DFT results

A surface Cu atom (bonded to O, and to C of the adsorbate; 0.6 Å below the adsorbate-free surface's top heavy atom) beside reacted Hf(MeCp)2Me(OMe) (split into C13H17HfO (on O) and CH3 (on Cu)) on bare Cu2O(111) (coverage 0.81 per nm²) was studied in r2SCAN+rVV10 (remark: another termination may be more stable; the surface is metastable, as it has a lower form; includes a rearrangement of the slab; other products may be lower), where its d_Cu-O equals 1.87 angstrom and its d(Cu–C_ads) equals 1.89 angstrom.